DFT results

| formula | case | theory | remark | result |
|---|---|---|---|---|
| bare monoclinic HfO2(001) | Ru atom (bonded to 7 C, and to O of the surface) of intact adsorbed Ru(EtCp)2, coverage 0.95 per nm² | r²SCAN ΔSCF on r²SCAN+rVV10 geometries | its lab check passed, but had no case like this; the surface is metastable, as it has a lower form; partly dissociated, with a bond stretched by over 18%; its calibration, in a metal, may not carry over; a bond of the surface opens; less sure for a transition metal in a compound | Ru 3d5/2 core ionization energy (relative to the vacuum level of the surface with no adsorbate, calibrated using one experimental peak) 286.01 eV |
| clean CoSi2(111) with the surface stacking sequence Si/Co/Si | Ru atom (bonded to 4 O, and to Co of the surface) of intact adsorbed RuO4, θ = 0.91 nm⁻² | r²SCAN ΔSCF on r²SCAN+rVV10 geometries | its lab check passed, but had no case like this; partly dissociated, with a bond stretched by over 18%; may be in another magnetic state; its calibration, in a metal, may not carry over; at best metastable, as a reacted form is lower; a bond of the surface opens; less sure for a transition metal in a compound | Ru 3d5/2 binding energy (referenced to the Fermi level, calibrated to one measured line) 280.04 eV |
| bare, unpassivated (110) GaAs | Ru atom (bonded to 4 O, and to As of the surface) of intact adsorbed RuO4, θ = 0.74 nm⁻² | r²SCAN ΔSCF on r²SCAN+rVV10 geometries | its lab check passed, but had no case like this; partly dissociated, with a bond stretched by over 18%; its calibration, in a metal, may not carry over; a bond of the surface opens; less sure, as electrons probably drifted into a level that the hole pulls down; functionals disagree widely; less sure for a transition metal in a compound | Ru 3d5/2 core ionization energy (relative to the vacuum level of the surface with no adsorbate, calibrated using one experimental peak) 288.38 eV |
| chlorinated rutile TiO2(110), with 2.6 terminal Cl and 2.6 bridging Cl per nm² | Ru atom (bonded to 4 O) of intact adsorbed RuO4, θ = 0.87 nm⁻² | PBEsol ΔSCF on r²SCAN+rVV10 geometries | its lab check passed, but had no case like this; its calibration, in a metal, may not carry over; less sure, as electrons probably drifted into a level that the hole pulls down; functionals disagree widely; less sure for a transition metal in a compound | Ru 3d5/2 core ionization energy (relative to the vacuum level of the surface with no adsorbate, calibrated using one experimental peak) 292.58 eV |